Calculated properties

Within r²SCAN, K₄(O₂)₆Br (Im3̄) is found to have a smallest oxygen–oxygen separation d_min of 1.26 angstrom, a dNN(K–O) of 2.78 angstrom and a dNN(K–Br) of 3.64 angstrom. Within r²SCAN, YTiP₂ (R3̄m) is found to have a dNN(Ti–P) of 2.55 angstrom and a dNN(Y–P) of 2.77 angstrom. thortveitite-type Zn₂V₂O₇ was studied in r²SCAN, where its dNN(V–O) equals 1.69 angstrom and its dNN(Zn–O) equals 1.99 angstrom. Within r²SCAN, PbWO3(SeO3) (P-1) is found to have a dNN(Se–O) of 1.70 angstrom, a dNN(W–O) of 1.73 angstrom and a dNN(Pb–O) of 2.46 angstrom. Li3Mg4Cu (P4/mmm) was studied in r²SCAN, where its dNN(Mg–Cu) equals 2.74 angstrom and its dNN(Li–Mg) equals 2.96 angstrom. Within r²SCAN, Rb₃Sc(OH)₆ (R3̄c) is found to have a dNN(O–H) of 0.96 angstrom, a dNN(Sc–O) of 2.14 angstrom and a dNN(Rb–O) of 2.85 angstrom. Within r²SCAN, ZrTi₄Ru (C2/m) is found to have a dNN(Ti–Ru) of 2.52 angstrom and a dNN(Zr–Ru) of 2.79 angstrom. Ba3CdSb2O9 (P-3m1) was studied in r²SCAN, where its dNN(Sb–O) equals 1.94 angstrom, its dNN(Cd–O) equals 2.24 angstrom and its dNN(Ba–O) equals 2.89 angstrom. Within r²SCAN, DyRu2Si2 (I4/mmm) is found to have a dNN(Ru–Si) of 2.36 angstrom and a dNN(Dy–Ru) of 3.16 angstrom. Within r²SCAN, Mg₅Ag₃In (P6₃/mcm) is found to have a dNN(Mg–Ag) of 2.72 angstrom, a smallest indium–indium separation d_min of 2.96 angstrom and a smallest magnesium–magnesium separation d_min of 2.96 angstrom. NaH₂AsO₄·H₂O (P2₁/m) was studied in r2SCAN+rVV10, where its dNN(H–O) equals 0.98 angstrom, its dNN(As–O) equals 1.65 angstrom and its dNN(Na–O) equals 2.32 angstrom. Within r²SCAN, K2UO3S (Immm) is found to have a dNN(U–O) of 1.88 angstrom, a dNN(K–O) of 2.64 angstrom and a dNN(U–S) of 2.72 angstrom. CoSb₂O₆ (P321) was studied in r2SCAN+U, where its dNN(Sb–O) equals 1.98 angstrom and its dNN(Co–O) equals 2.04 angstrom. ordered BaSb₀.₅As₀.₅ (Cmcm) was studied in r2SCAN+rVV10, where its dNN(Sb–As) equals 2.70 angstrom and its dNN(Ba–As) equals 3.35 angstrom. AgNpO₄ (P2₁/c) was studied in r²SCAN, where its dNN(Np–O) equals 1.84 angstrom and its dNN(Ag–O) equals 2.29 angstrom. Within r2SCAN+rVV10, KRaP (Pnma) is found to have a dNN(Ra–P) of 3.29 angstrom and a dNN(K–P) of 3.39 angstrom. MnPd₄Bi (C2/m) was studied in r²SCAN, where its dNN(Mn–Pd) equals 2.80 angstrom, its dNN(Pd–Bi) equals 2.81 angstrom and its smallest palladium–palladium separation d_min equals 2.82 angstrom. HfRhAu2 (P4/nmm) was studied in r²SCAN, where its dNN(Hf–Rh) equals 2.72 angstrom, its dNN(Rh–Au) equals 2.82 angstrom and its smallest gold–gold separation d_min equals 2.91 angstrom. Ba₂PtIrO₆ (C2/m) was studied in r²SCAN, where its dNN(Ir–O) equals 1.91 angstrom, its dNN(Pt–O) equals 1.99 angstrom and its dNN(Ba–O) equals 2.64 angstrom. Na₃OBr (Pm3̄m) was studied in r²SCAN, where its dNN(Na–O) equals 2.27 angstrom and its dNN(Na–Br) equals 3.21 angstrom. Pd5PtAg4 (P4/mmm) was studied in r²SCAN, where its dNN(Pd–Pt) equals 2.77 angstrom, its smallest silver–silver separation d_min equals 2.81 angstrom and its smallest palladium–palladium separation d_min equals 2.81 angstrom. Within r2SCAN+U, MgCrF₅ (C2/c) is found to have a dNN(Cr–F) of 1.88 angstrom and a dNN(Mg–F) of 1.91 angstrom. XeF2 (I4/mmm) was studied in r2SCAN+rVV10, where its dNN(Xe–F) equals 2.01 angstrom. Within r²SCAN, BaSrMnZn2As2O2 (I4mm) is found to have a dNN(Mn–O) of 2.09 angstrom, a dNN(Zn–As) of 2.55 angstrom, a dNN(Sr–O) of 2.61 angstrom and a dNN(Ba–O) of 2.78 angstrom. PbScInBr6 (P312) was studied in r2SCAN+rVV10, where its dNN(Sc–Br) equals 2.66 angstrom, its dNN(Pb–Br) equals 3.01 angstrom and its dNN(In–Br) equals 3.23 angstrom. Within r²SCAN, Sc₂MgGa₉ (P4/mmm) is found to have a smallest gallium–gallium separation d_min of 2.88 angstrom, a dNN(Sc–Ga) of 2.88 angstrom and a dNN(Mg–Ga) of 2.89 angstrom. CsPuGeTe₃ (P2₁/m) was studied in r2SCAN+rVV10, where its dNN(Ge–Te) equals 2.66 angstrom, its dNN(Pu–Te) equals 3.11 angstrom and its dNN(Cs–Te) equals 3.81 angstrom. BaEu₂V₂O₈ (R3̄m) was studied in r²SCAN, where its dNN(V–O) equals 1.72 angstrom, its dNN(Eu–O) equals 2.46 angstrom and its dNN(Ba–O) equals 2.70 angstrom. Within r2SCAN+rVV10, Cu₃ScTe₄ (P4̄3m) is found to have a dNN(Cu–Te) of 2.62 angstrom and a dNN(Sc–Te) of 2.75 angstrom. Within r²SCAN, Y2PdGa2 (P4/mbm) is found to have a smallest gallium–gallium separation d_min of 2.60 angstrom, a dNN(Pd–Ga) of 2.72 angstrom and a dNN(Y–Ga) of 2.90 angstrom. Within r²SCAN, La₃AlGe (C2/m) is found to have a smallest aluminum–aluminum separation d_min of 2.68 angstrom, a dNN(La–Ge) of 3.15 angstrom and a smallest lanthanum–lanthanum separation d_min of 3.17 angstrom. Within r2SCAN+rVV10, K₂Cu₂PdBr₆ (C2/m) is found to have a dNN(Cu–Br) of 2.33 angstrom, a dNN(Pd–Br) of 2.45 angstrom and a dNN(K–Br) of 3.27 angstrom.